{"formula": "Mg2IrGa", "sg": "Fm-3m, cubic", "xc": "r²SCAN", "volume per atom [Å3/atom]": 15.8}
{"formula": "FeTiO3", "sg": "P-1", "xc": "r2SCAN+U", "calculated energy gap [eV]": 1.99}